Simulation summary

1. lanthanum platinum bismuthide (LaPtBi) (space group P6$_3$mc, #186): MACE-MPA-0 (machine-learned potential) elastic constant C44 36.68 GPa, Poisson's ratio (Hill average) 0.356, longitudinal speed of sound in a polycrystal 2.839 km/s, transverse speed of sound in a polycrystal 1.342 km/s, elastic Debye temperature 150.1 K
2. Mo3VTe8 (space group P-6m2), Sb substituting for Te (site 3 of 4), 1 in 24: r2SCAN (remark: doubtful: it includes the strain energy of another functional's geometry) substitution energy 1.2 eV